Crystal & Space group & Method & Sizes of the largest moments within atomic spheres (Cu) [μB] \\
\hline
CaCuAs2O7 & P21/c & HSE06 & 0.78 \\